At the r²SCAN+rVV10 level, the reaction O-H* + WF6 → O-WF5* + HF (first ligand exchange) on hydroxylated monoclinic HfO2(-111), with 2.3 terminal OH, 2.3 bridging OH and 2.3 H2O per nm² (1.31 nm² cell) (remark: this method missed its lab check on barriers; a higher saddle may lie on the way; other bonds change too) shows an overall barrier for reaction and desorption, taken as the largest uphill energy difference from any earlier to any later state of 1.44 eV. At the RPBE//r²SCAN+rVV10 level, the reaction N-H* + Mg(EtCp)2 → N-Mg(EtCp)* + EtCpH (first ligand exchange) on β-Si3N4(0001) with 6.0 NH2 and 6.0 NH per nm² (1.50 nm² cell) (remark: r2SCAN+rVV10 missed its lab check on barriers; includes a rearrangement after desorption) shows an overall barrier for reaction and desorption, taken as the largest uphill energy difference from any earlier to any later state of 2.17 eV. According to rev-vdW-DF2//r²SCAN+rVV10, the etch step (*O)2SiF2 + HF(g) + H2O(g) → (*O)SiF3 + *OH + H2O(g) (HF breaking the Si-O back bond, with H2O as the proton's relay) on α-quartz SiO2(0001) with 9.7 F per nm² (1.44 nm² cell) (remark: r2SCAN+rVV10 missed its lab check on barriers; a barrierless path may exist; a better way to the gas may need less; a state may be no true minimum; the saddle may be that of another motion) has an overall reaction barrier, taken as the greatest climb from any state to a later one on the energy profile including desorption of 0.80 eV. At the rev-vdW-DF2 level, diffusion of subsurface N toward the Mo(100) surface (most weakly bound atom of a 5.0 atoms/nm² N adlayer (4 per cell), the rest remaining adsorbed, from its most stable site at a depth of 2.15–4.3 Å to its most stable subsurface site within 2.15 Å of the surface) (remark: not checked against measurements) shows an overall activation barrier E_a (not ZPE-corrected) of 2.05 eV, a zero-point energy correction to the barrier of -0.02 eV and an attempt frequency at 300 °C of 7.2e+12 s⁻¹. According to BEEF-vdW on rescaled rev-vdW-DF2 geometries, diffusion of subsurface B toward the Rh(110) surface (absorbed B (up to 2.15 Å deep) to adsorbed, each in its lowest-energy site, 1.6 atoms/nm²) (remark: not checked against measurements; a host atom moved far off its site) has an overall activation barrier E_a (not ZPE-corrected) of 0.23 eV. According to RPBE//r²SCAN+rVV10, the etch step *InF2 + *O + HF(g) + H2O(g) → *InF2-F + *O-H + H2O(g) (HF splitting its H-F bond over InF2 and O, with H2O as the proton's relay) on fluorinated bixbyite In2O3(111) slab with a bridging F surface density of 3.4 nm⁻² (cell area 1.78 nm²) (remark: not checked against measurements; no saddle was found; the barrier from the intact adsorbed state is unknown) has an overall reaction barrier, taken as the greatest climb from any state to a later one on the energy profile including desorption of 0.35 eV. According to rev-vdW-DF2, inward diffusion of H at the Ru(10-10) surface (the most weakly bound atom of an adsorbed layer of 14.4 H atoms/nm² (10 per cell), with the others left on the surface, from its most stable site on the surface to that up to 2.15 Å deep) (remark: not checked against measurements; the saddle leads to a state with another adatom moved) has an overall activation barrier E_a (not ZPE-corrected) of 1.19 eV, a zero-point energy correction to the barrier of 0.05 eV and an attempt frequency at 300 °C of 8.2e+12 s⁻¹.